{"formula": "CH3CH2OH(ads) on Cl-precovered Mo(110) with an Cl areal density of 8.0 × 10^14 cm⁻²", "case": "1.12 nm² cell", "xc": "RPBE//rev-vdW-DF2", "remark": "the same calculation in rev-vdW-DF2 missed its lab check on clean surfaces", "adsorption energy E_ads (negative = bound) [eV]": 0.40, "adsorption energy penalty vs. the clean surface (positive = weaker binding) [eV]": 0.54}
{"formula": "NO adsorbed on bare In0.5Ga0.5As(110)", "case": "coverage 0.69 per nm², intact", "xc": "RPBE-D3//r2SCAN+rVV10", "remark": "the same calculation in r2SCAN+rVV10 missed its lab check; the alloy is an ordered stand-in; a bond of the surface opens", "adsorption energy (negative if bound) [eV]": -0.04}
{"formula": "Ru(CH2CHCHCH2)(CO)3 on CH2CHCHCH2/Ru(0001) at a precoverage of 1.9 CH2CHCHCH2/nm²", "case": "1.59 nm² cell", "xc": "rev-vdW-DF2", "remark": "this method missed its lab check on clean surfaces; a ligand is bound by another atom than usual", "adsorption energy E_ads (negative = bound) [eV]": -4.00, "adsorption energy penalty vs. the clean surface (positive = weaker binding) [eV]": 0.23}
{"formula": "AlH(N(CH3)2)2 on the Al-terminated NiAl(100) surface", "xc": "RPBE//rev-vdW-DF2", "remark": "the same calculation in rev-vdW-DF2 missed its lab check", "adsorption energy E_ads (negative = bound) [eV]": -1.95, "formation energy w.r.t. Al(s) + CH4(g) + NH3(g) + H2(g) [eV]": 2.61}
{"formula": "RuH2(PF3)4 adsorbed on the CH3CH(CH2)CH3-precovered Al-terminated RuAl(100) surface (1.9 CH3CH(CH2)CH3/nm²)", "case": "1.61 nm² cell", "xc": "RPBE//rev-vdW-DF2", "remark": "the same calculation in rev-vdW-DF2 missed its lab check on clean surfaces; an adsorbed state may be short-lived", "adsorption energy E_ads (negative = bound) [eV]": 0.47}
{"formula": "AlMe2(OiPr) adsorbed on amorphous Al2O3 with 7.2 F per nm²", "case": "coverage 0.90 per nm², intact", "xc": "ωB97M-V//r2SCAN+rVV10", "remark": "not checked against measurements; one small patch, and a learned potential made the glass; counts from the monomer, though the vapour can be largely dimers; the surface is metastable, as it has a lower form; a bond of the surface opens", "adsorption energy (negative if bound) [eV]": -2.83}
{"formula": "SiF4 adsorbed on hydroxylated wurtzite ZnO(0001), with 5.6 bridging OH per nm²", "case": "coverage 0.92 per nm², intact", "xc": "r2SCAN+rVV10", "remark": "not checked against measurements; the slab has an unscreened polarization field; a bond of the surface opens", "adsorption energy (negative if bound) [eV]": -1.90}
{"formula": "Si2H6 adsorbed on a free monolayer of h-BN", "case": "coverage 0.74 per nm², intact", "xc": "rev-vdW-DF2//r2SCAN+rVV10", "remark": "not checked against measurements", "adsorption energy (negative if bound) [eV]": -0.28}
{"formula": "H2 coadsorbed with EtCp on Rh(211) (EtCp preadsorbed at 2.2 nm⁻²)", "case": "1.78 nm² cell", "xc": "rev-vdW-DF2", "remark": "this method missed its lab check on clean surfaces; it may split as it lands; the search may have missed a lower arrangement of the layer", "adsorption energy E_ads (negative = bound) [eV]": -0.11}
{"formula": "atomically adsorbed iodine on PF3-covered Mo3Si(110) (Si-terminated, initial PF3 coverage 3.7/nm²)", "case": "1.35 nm² cell", "xc": "RPBE//rev-vdW-DF2", "remark": "the same calculation in rev-vdW-DF2 missed its lab check on clean surfaces", "adsorption energy E_ads (negative = bound) [eV]": -1.64, "adsorption energy penalty vs. the clean surface (positive = weaker binding) [eV]": 0.38}
{"formula": "SiMe3Cl adsorbed on GaN(10-10), with one NH2 on each top Ga and one H on each top N", "case": "coverage 1.01 per nm², intact", "xc": "HSE06-D3//r2SCAN+rVV10", "remark": "not checked against measurements", "adsorption energy (negative if bound) [eV]": -0.51}
{"formula": "atomic F on mixed-terminated (Al/Rh) RhAl(110) precovered with 6.9 Al(CH3) species per nm²", "case": "1.01 nm² cell", "xc": "RPBE//rev-vdW-DF2", "remark": "the same calculation in rev-vdW-DF2 missed its lab check on clean surfaces; the surface itself rearranges; the layer rearranges into a higher form than its reference, and a lower one may exist", "adsorption energy E_ads (negative = bound) [eV]": -4.05, "adsorption energy penalty vs. the clean surface (positive = weaker binding) [eV]": 0.25}
{"formula": "SiF4 adsorbed on Si-terminated TaSi2(10-12) precovered with 3.9 Cl per nm²", "case": "1.53 nm² cell", "xc": "RPBE//rev-vdW-DF2", "remark": "the same calculation in rev-vdW-DF2 missed its lab check on clean surfaces", "adsorption energy E_ads (negative = bound) [eV]": 0.09, "adsorption energy penalty vs. the clean surface (positive = weaker binding) [eV]": 0.01}
{"formula": "MoF6 on the Si0.5Ge0.5(100) surface bearing OH on Si and H on Ge of every dimer in the alternate-side configuration", "case": "coverage 0.82 per nm², intact", "xc": "rev-vdW-DF2//r2SCAN+rVV10", "remark": "not checked against measurements; the gap nearly closes, so it's sensitive to the cell and method; one random arrangement of the alloy; at best metastable, as a reacted form is lower in r2SCAN+rVV10", "adsorption energy (negative if bound) [eV]": -0.88}
{"formula": "Cl2 on fluorinated anatase-phase TiO2(101) with terminal and bridging F densities of 5.2 and 5.2 nm⁻²", "case": "coverage 0.86 per nm², intact", "xc": "rev-vdW-DF2//r2SCAN+rVV10", "remark": "not checked against measurements", "adsorption energy (negative if bound) [eV]": -0.19}
{"formula": "SiH2Cl2 on unpassivated, bare Ni(100)", "case": "coverage 1.04 per nm², intact", "xc": "vdW-DF2", "remark": "the same calculation in r2SCAN+rVV10 missed its lab check; at best metastable, as a reacted form is lower in r2SCAN+rVV10", "adsorption energy (negative if bound) [eV]": -0.36}
{"formula": "acetylacetone (enol) adsorbed on AlN(10-10), with one NH2 on each top Al and one H on each top N", "case": "coverage 1.08 per nm², intact", "xc": "rev-vdW-DF2//r2SCAN+rVV10", "remark": "not checked against measurements; at best metastable, as a reacted form is lower in r2SCAN+rVV10", "adsorption energy (negative if bound) [eV]": -0.45}
{"formula": "Al(C2H5)3 on the Al-terminated (110) surface of γ-TiAl bearing 6.6 I atoms per nm²", "case": "1.37 nm² cell", "xc": "RPBE//rev-vdW-DF2", "remark": "the same calculation in rev-vdW-DF2 missed its lab check on clean surfaces; the surface itself rearranges; may include a further rebuilding of the surface", "adsorption energy E_ads (negative = bound) [eV]": 0.28}
{"formula": "RuCp2 adsorbed on bare Si(111), with adatoms and rest atoms (2×2)", "case": "coverage 0.65 per nm², intact", "xc": "ωB97M-V//r2SCAN+rVV10", "remark": "the same calculation in r2SCAN+rVV10 missed its lab check; partly dissociated, with a bond stretched by over 18%", "adsorption energy (negative if bound) [eV]": -2.03}
{"formula": "CH3 adsorbed on Al/Sc-terminated Al3Sc(111) precovered with 4.3 N(CH3)2 per nm²", "case": "1.16 nm² cell", "xc": "RPBE//rev-vdW-DF2", "remark": "the same calculation in rev-vdW-DF2 missed its lab check on clean surfaces", "adsorption energy E_ads (negative = bound) [eV]": -1.30, "adsorption energy penalty vs. the clean surface (positive = weaker binding) [eV]": 0.36}
{"formula": "CH3 adsorbed on Ni-terminated δ-Ni2Si(100) (axes b < a < c) precovered with 7.6 CH3 per nm²", "case": "1.05 nm² cell", "xc": "optB88-vdW//rev-vdW-DF2", "remark": "the same calculation in rev-vdW-DF2 missed its lab check on clean surfaces; the layer rearranges into a higher form than its reference, and a lower one may exist; the search may have missed a lower arrangement of the layer", "adsorption energy E_ads (negative = bound) [eV]": -0.92, "adsorption energy penalty vs. the clean surface (positive = weaker binding) [eV]": 1.18}
{"formula": "atomically adsorbed chlorine on N(CH3)2-covered CoSi2(111) (Si-terminated, initial N(CH3)2 coverage 3.6/nm²)", "case": "1.12 nm² cell", "xc": "optB88-vdW//rev-vdW-DF2", "remark": "the same calculation in rev-vdW-DF2 missed its lab check on clean surfaces", "adsorption energy E_ads (negative = bound) [eV]": -3.31, "adsorption energy penalty vs. the clean surface (positive = weaker binding) [eV]": -0.16}
{"formula": "Si2Cl6 adsorbed on Si-terminated C54-TiSi2(111) precovered with 3.3 (Cp) per nm²", "case": "1.82 nm² cell", "xc": "RPBE//rev-vdW-DF2", "remark": "the same calculation in rev-vdW-DF2 missed its lab check on clean surfaces", "adsorption energy E_ads (negative = bound) [eV]": 0.43}
{"formula": "adsorbed H2O on Si/Ti-terminated Ti5Si3(0001)", "xc": "rev-vdW-DF2", "remark": "this method missed its lab check; the program warned about an electronic state", "adsorption energy E_ads (negative = bound) [eV]": -0.91}
{"formula": "Ta(NtBu)(NEt2)3 adsorbed on chlorinated monoclinic HfO2(-111), with 2.3 terminal Cl and 6.9 bridging Cl per nm²", "case": "coverage 0.57 per nm², intact", "xc": "HSE06-D3//r2SCAN+rVV10", "remark": "not checked against measurements", "adsorption energy (negative if bound) [eV]": -1.22}
{"formula": "Ta(NMe2)5 adsorbed on fluorinated bixbyite In2O3(111), with 3.4 bridging F per nm²", "case": "coverage 0.56 per nm², intact", "xc": "RPBE-D3//r2SCAN+rVV10", "remark": "not checked against measurements; a bond of the surface opens", "adsorption energy (negative if bound) [eV]": -1.30}
{"formula": "SiHMe3 adsorbed on a free monolayer of WS2", "case": "coverage 0.72 per nm², intact", "xc": "ωB97M-V//r2SCAN+rVV10", "remark": "not checked against measurements", "adsorption energy (negative if bound) [eV]": -0.41}
{"formula": "W(CO)6 on the (101) surface of α-cristobalite SiO2 carrying 4.9 F atoms per nm²", "case": "coverage 0.61 per nm², intact", "xc": "rev-vdW-DF2//r2SCAN+rVV10", "remark": "not checked against measurements", "adsorption energy (negative if bound) [eV]": -0.40}
{"formula": "WCl5 on Si-terminated tetragonal WSi2(112) in the presence of preadsorbed hydrogen (7.2 × 10¹⁴ atoms/cm²)", "case": "1.24 nm² cell", "xc": "rev-vdW-DF2", "remark": "this method missed its lab check on clean surfaces; the layer rearranges into a higher form than its reference, and a lower one may exist", "adsorption energy E_ads (negative = bound) [eV]": -1.80, "adsorption energy penalty vs. the clean surface (positive = weaker binding) [eV]": 1.10}
{"formula": "SiHMe3 adsorbed on hydroxylated rutile SnO2(110), with 4.7 terminal OH and 4.7 bridging OH per nm²", "case": "coverage 0.78 per nm², intact", "xc": "HSE06-D3//r2SCAN+rVV10", "remark": "not checked against measurements; depends on the slab's thickness; at best metastable, as a reacted form is lower in r2SCAN+rVV10", "adsorption energy (negative if bound) [eV]": -0.48}
{"formula": "BF3 on Pt(111)", "xc": "optB88-vdW//rev-vdW-DF2", "remark": "the same calculation in rev-vdW-DF2 missed its lab check", "adsorption energy E_ads (negative = bound) [eV]": -0.28, "E_f [HF(g)/BH3(g)/H2(g) reference] [eV]": -4.50}
{"formula": "CH3CH2CH2CH3 adspecies on the Al termination of Ni2Al3(10-11)", "xc": "RPBE//rev-vdW-DF2", "remark": "the same calculation in rev-vdW-DF2 missed its lab check", "adsorption energy E_ads (negative = bound) [eV]": 0.17, "ΔEf [CH4(g)/H2(g) reference] [eV]": 2.56}